DFT results

Measurements on CuIn5Se4S4 (phase not stated) find a band gap of 1.3 eV (film, spray pyrolysis). With HSE06 hybrid DFT, we obtain for CuIn5Se4S4 (P-42m) a theoretical energy band gap of 1.36 eV.
With r2SCAN with spin–orbit coupling, we obtain for K2Ag2SnSe4 (P2/c) a SOC-induced valence-band spin splitting of 0.00 meV, a linear spin-splitting coefficient for holes of 0.00 eV Å, a CB spin splitting of 0.00 meV and a conduction-band spin-splitting coefficient α of 0.00 eV Å.
Calculations on Pd5Cu2Ga (Pbam) with r2SCAN meta-GGA yield a CIE L* of 81, a CIELAB a* of 1, a CIELAB b* of 4 and a C* value in CIELAB color space of 4.
Calculations on SrMoF5 (C2/c) with r2SCAN+U yield an elastic stiffness constant C44 of 24.3 GPa, an elastic stiffness constant C55 of 49.5 GPa, an elastic stiffness constant C66 of 10.0 GPa, an elastic stiffness constant C15 of 54.5 GPa, an elastic stiffness constant C25 of -19.5 GPa and an elastic stiffness constant C35 of -22.5 GPa.
With HSE06 hybrid DFT, we obtain for Ba3Se4I2 (C2/c) a theoretical energy band gap of 2.53 eV.
Calculations on La4Sb2PN2 (C2/m) with r2SCAN+rVV10 yield a plasma energy ħω_p of 1.83 eV, a root mean square (RMS) electron velocity on the Fermi surface of 3.65 ×10⁵ m/s, a product of resistivity and mean free path of 63.9 ×10⁻¹⁶ Ω m², a minimum plasma energy ħω_p of 0.75 eV, a largest principal value of ωp of 2.81 eV and an electrical resistivity times electron mean free path (ρ·λ) for transport along the best axis of 36.2 ×10⁻¹⁶ Ω m².
Calculations on Ba5Te4I (Immm) with r2SCAN+rVV10 yield a Ba 5d contribution to N(EF) in states per eV per Ba atom of 0.51, a Te 5s contribution to N(EF) in states per eV per Te atom of 0.001, a Te 5p contribution to N(EF) in states per eV per Te atom of 0.032 and an I 5p contribution to N(EF) in states per eV per I atom of 0.018.
With r2SCAN meta-GGA, we obtain for SrGa4O7 (Pmn21) a ΔHf of -2.24 eV per atom.
With r2SCAN+rVV10 shifted to the HSE06 gap, we obtain for Ag3NbSe2S2 (Cmm2) a theoretical optical absorption onset relative to Eg of 0.44 eV, a lowest photon energy with direct absorption coefficient α_dir ≥ 10 μm⁻¹ of 2.94 eV, a 589 nm absorption coefficient due to k-conserving transitions of 0.00 per μm and an ideal solar cell efficiency η (thickness L = 0.5 μm, direct absorption) of 6.9 %.
Calculations on Rh4IrPd (P4/mmm) with r2SCAN meta-GGA yield an atomic volume of 14.0 Å3/atom.
With r2SCAN meta-GGA, we obtain for La10Ga3Ge3 (P-62m) a Curie point Tc of 7.5 K, a TMF of 14 K, an asymptotic Curie temperature of 14 K and a magnon bandwidth W of 41 meV.
With r2SCAN meta-GGA, we obtain for Sc4BiS2 (Cmcm) (remark: metallic, and in good metals electrons carry most of the heat) a K/μ of 1.96, a longitudinal sound velocity of 5.35 km/s, a speed of sound (transverse waves) of 2.95 km/s, an average speed of sound of 3.29 km/s, a Debye temperature TD of 355 K and a minimum lattice thermal conductivity of 0.83 W m-1 K-1.
With r2SCAN meta-GGA, we obtain for Ba4LaBi3O12 (Im-3m) a 400–700 nm absorption cross section per volume of a sphere in water in the small-particle limit of 10 μm²/μm³ and a 700–1350 nm absorption cross section per volume of a sphere in water in the small-particle limit of 3.7 μm²/μm³.
With r2SCAN meta-GGA, we obtain for TiCoRuGa (F-43m) a minimum cobalt–gallium bond distance d_min of 2.56 Å, a minimum titanium–cobalt bond distance d_min of 2.56 Å and a minimum titanium–ruthenium bond distance d_min of 2.56 Å.
With r2SCAN meta-GGA, we obtain for Fe4Ru8GaSi3 (R-3m) a modulus of elasticity in shear of 133 GPa, a Young's modulus (Y) of 341 GPa, a negative ratio of transverse to axial strain of 0.28, a density of 9.63 g/cm³, a modulus of hydrostatic compression of 260 GPa and an A^U of 0.08.
With r2SCAN+rVV10 shifted to the HSE06 gap, we obtain for Cs2Cu2ZrSe4 (C222) a lowest photon energy with direct absorption coefficient α_dir ≥ 1 μm⁻¹ of 2.99 eV, a theoretical optical absorption onset relative to Eg of 0.37 eV, a lowest photon energy with direct absorption coefficient α_dir ≥ 10 μm⁻¹ of 3.57 eV, a 589 nm absorption coefficient due to k-conserving transitions of 0.00 per μm and an ideal solar cell efficiency η (thickness L = 0.5 μm, direct absorption) of 4.0 %.
Calculations on MnAu2Zn6 (C2/m) with r2SCAN meta-GGA yield a net magnetic moment μ of 0.00 μB per atom.
With r2SCAN meta-GGA, we obtain for Fe4Ni (Fmmm) a mean Bader atomic volume of iron of 11.5 Å3 and a mean Bader atomic volume of nickel of 11.7 Å3.
With r2SCAN meta-GGA, we obtain for Sr2AgFe2N3 (C2/c) a net magnetic moment μ of 0.00 μB per atom.
With r2SCAN meta-GGA, we obtain for LuPd5As (P4/mmm) a minimum palladium–arsenic bond distance d_min of 2.51 Å and a minimum lutetium–palladium bond distance d_min of 2.86 Å.
Calculations on C10H10Cl2N2O4 (P2_1/c) with r2SCAN+rVV10 yield an atomic volume of 9.3 Å3/atom.
Calculations on HfRh2Pd (P4/mmm) with r2SCAN meta-GGA yield a minimum hafnium–rhodium bond distance d_min of 2.77 Å and a minimum rhodium–palladium bond distance d_min of 2.77 Å.
Calculations on TmNiAl (P-62m) with r2SCAN meta-GGA yield a CIE L* of 78, a CIELAB a* of -4, a CIELAB b* of -1 and a C* value in CIELAB color space of 4.
Calculations on Y6Si2PSe3 (C2/m) with r2SCAN meta-GGA yield an Y 4d contribution to N(EF) in states per eV per Y atom of 0.28, a Si 3p contribution to N(EF) in states per eV per Si atom of 0.098, a P 3p contribution to N(EF) in states per eV per P atom of 0.042 and a Se 4p contribution to N(EF) in states per eV per Se atom of 0.042.